Q: What does HSE06 on r2SCAN geometries give for an In atom (bonded to 6 O at 2.09 to 2.34 Å) in amorphous InZnO_x (In/Zn = 2/1) (melt-quench model no. 6, without defects) (remark: such values missed their lab check, which had only other elements; a learned potential made the glass)?
A: The nuclear quadrupole interaction constant C_Q(¹¹⁵In) is -154 MHz.

Q: What does LAK on r2SCAN geometries give for an In atom (bonded to 5 O; to 6 O without the defect; 3.97 Å from the defect) at interstitial H (charge -1; as H on metal; nearest metals In at 1.8 Å, In at 2.8 Å, Zn at 2.9 Å, Ga at 3.2 Å and In at 3.2 Å) in amorphous In-Ga-Zn oxide (In:Ga:Zn = 10:1:1) (remark: such values missed their lab check, which had only other elements; a learned potential made the glass; usually not the lowest form at this charge; includes a lasting rearrangement of the glass)?
A: The nuclear quadrupole interaction constant C_Q(¹¹⁵In) is -159 MHz.

Task: estimate the HSE06 on r2SCAN geometries result for an In atom (bonded to 6 O at 2.05 to 2.57 Å) in amorphous In-Ga-Zn oxide (In:Ga:Zn = 4:1:1) (defect-free, quenched sample 5) (remark: such values missed their lab check, which had only other elements; a learned potential made the glass; the sign means little, as η is near 1).
Answer: nuclear quadrupole interaction constant C_Q(¹¹⁵In) -232 MHz

Q: What does LAK on r2SCAN geometries give for an In atom (bonded to 6 O; to 5 O without the defect; 3.12 Å from the defect) at interstitial H (charge -1; as a hydroxyl; nearest metals Zn at 2.4 Å, Zn at 2.4 Å, Zn at 2.5 Å, In at 2.5 Å and In at 3.1 Å) in amorphous InZnO_x (In/Zn = 5/1) (remark: such values missed their lab check, which had only other elements; a learned potential made the glass; metals trap two of the electrons, and in HSE06 such forms are almost never as stable as charge +1; includes a lasting rearrangement of the glass)?
A: The nuclear quadrupole interaction constant C_Q(¹¹⁵In) is -275 MHz.

Q: What does LAK on r2SCAN geometries give for an In atom (bonded to 6 O; 3.31 Å from the defect) at interstitial H (charge +1; as a hydroxyl; nearest metals Zn at 2.3 Å, Ga at 2.4 Å, In at 2.6 Å, Ga at 3.0 Å and In at 3.0 Å) in a-InGaZnO (In:Ga:Zn = 3:2:1) (remark: such values missed their lab check, which had only other elements; a learned potential made the glass)?
A: The nuclear quadrupole interaction constant C_Q(¹¹⁵In) is 223 MHz.

Q: What does HSE06 on r2SCAN geometries give for an In atom (bonded to 6 O; 3.81 Å from the defect) at an O vacancy holding two H (charge +2; as one H on metal and a hydroxyl; the missing O was bonded to 2 In and 1 Ga; nearest metals Ga at 1.7 Å, In at 2.3 Å, In at 2.9 Å, In at 3.3 Å and Zn at 3.4 Å) in a-InGaZnO (In:Ga:Zn = 3:1:1) (remark: such values missed their lab check, which had only other elements; a learned potential made the glass; includes a lasting rearrangement of the glass)?
A: The nuclear quadrupole interaction constant C_Q(¹¹⁵In) is -257 MHz.

Q: What does r2SCAN give for an In atom (bonded to 5 O and 1 H; to 5 O without the defect; 2.03 Å from the defect) at interstitial H (charge -1; as H on metal; nearest metals In at 1.9 Å, In at 2.0 Å, Ga at 2.7 Å, In at 3.2 Å and In at 3.2 Å) in amorphous InGaO_x (In/Ga = 3/1) (remark: such values missed their lab check, which had only other elements; a learned potential made the glass; usually not the lowest form at this charge; includes a lasting rearrangement of the glass)?
A: The nuclear quadrupole interaction constant C_Q(¹¹⁵In) is -253 MHz and the EFG asymmetry parameter η is 0.71.

Q: What does r2SCAN give for an In atom (bonded to 5 O; to 6 O without the defect; 2.99 Å from the defect) at interstitial H (charge -1; as a hydroxyl; nearest metals In at 2.5 Å, In at 2.6 Å, In at 2.6 Å, In at 2.7 Å and In at 3.0 Å) in a-In2O3 (remark: such values missed their lab check, which had only other elements; a learned potential made the glass; it may ionize in a larger cell; metals trap two of the electrons, and in HSE06 such forms are almost never as stable as charge +1; includes a lasting rearrangement of the glass; the sign means little, as η is near 1)?
A: The nuclear quadrupole interaction constant C_Q(¹¹⁵In) is 195 MHz and the EFG asymmetry parameter η is 0.94.

Q: What does HSE06 on r2SCAN geometries give for an In atom (bonded to 5 O and 1 H; to 6 O without the defect; 2.09 Å from the defect) at an O vacancy with one H 3.3 Å away (charge -1; as H on metal; the missing O was bonded to 1 In and 2 Ga; the metals nearest to the vacant site are In at 1.5 Å, Ga at 1.7 Å, Ga at 2.7 Å, Ga at 3.5 Å and In at 3.7 Å) in amorphous InGaO_x (In/Ga = 1/1) (remark: such values missed their lab check, which had only other elements; a learned potential made the glass; metals trap two of the electrons, and in HSE06 such forms are almost never as stable as charge +1)?
A: The nuclear quadrupole interaction constant C_Q(¹¹⁵In) is 227 MHz.

Task: estimate the HSE06 on r2SCAN geometries result for an In atom (bonded to 6 O; 3.57 Å from the defect) at an O vacancy (charge 0; the missing O was bonded to 4 In; nearest metals In at 1.6 Å, In at 2.2 Å, In at 2.2 Å, In at 2.6 Å and In at 3.6 Å) in amorphous In-Ga oxide (In:Ga = 2:1) (remark: such values missed their lab check, which had only other elements; a learned potential made the glass).
Answer: nuclear quadrupole interaction constant C_Q(¹¹⁵In) -156 MHz

Q: What does r2SCAN give for an In atom (with a share of the trapped electrons; neighbours O at 2.16, 2.18, 2.43 and 2.59 Å; nearest metal Ga at 2.75 Å; 1.73 Å from the defect) at an O vacancy with one H 4.0 Å away (charge -1; as H on metal; the missing O was bonded to 1 In, 1 Ga and 1 Zn; the metals nearest to the vacant site are Ga at 1.4 Å, In at 1.7 Å, Zn at 2.2 Å, Zn at 3.3 Å and In at 3.5 Å) in a-InGaZnO4 (remark: such values missed their lab check, which had only other elements; a learned potential made the glass; metals trap two of the electrons, and in HSE06 such forms are almost never as stable as charge +1)?
A: The nuclear quadrupole interaction constant C_Q(¹¹⁵In) is -334 MHz and the EFG asymmetry parameter η is 0.72.

Q: What does r2SCAN give for an In atom (bonded to 6 O; to 5 O without the defect; 3.80 Å from the defect) at an O vacancy (charge +2; the missing O was bonded to 1 In, 1 Ga and 1 Zn; nearest metals Zn at 1.7 Å, Ga at 1.9 Å, In at 2.3 Å, Ga at 3.5 Å and Ga at 3.8 Å) in a-InGaZnO (In:Ga:Zn = 2:3:1) (remark: such values missed their lab check, which had only other elements; a learned potential made the glass)?
A: The nuclear quadrupole interaction constant C_Q(¹¹⁵In) is -147 MHz and the EFG asymmetry parameter η is 0.51.